crystal & system & functional & remark & quadrupole coupling C_Q of ⁷¹Ga [MHz] \\
\hline
amorphous InGaZnO$_4$ with a low mass density of 4.75 g cm⁻³ & Ga atom (bonded to 4 O; to 5 O without the defect; 2.58 Å from the defect) at interstitial H (charge +1; as a hydroxyl; nearest metals Ga at 2.3 Å, Ga at 2.6 Å, In at 2.7 Å, Ga at 2.9 Å and Ga at 3.1 Å) & LAK on r²SCAN geometries & such values missed their lab check; a learned potential made the glass; includes a lasting rearrangement of the glass & -34.6 \\